First-principles data

DFT-HSE06 gives Cs2HgTeS (No. 26) (remark: doubtful: it includes the strain energy of another functional's geometry) an energy of mixing from Cs2HgS2 and Cs2HgTe2 in the Pbam structure of 13.62 meV/atom.